First-principles data

crystal, symmetry, method, density [g/cm³], energy above competing phases [meV/atom], cohesive energy [eV/atom], states at Fermi level [per eV per atom]
Ni-Fe-Ga compound Ni₂FeGa, No. 225, DFT (r2SCAN), 8.68, 29, 4.44, 0.92